Computed values

[PET-OMAD-S (machine-learned potential)] NbRu2Ta2W in Cmmm, #65, -1.5% axial strain in the [001] direction: mean atomic volume = 16 Å³ per atom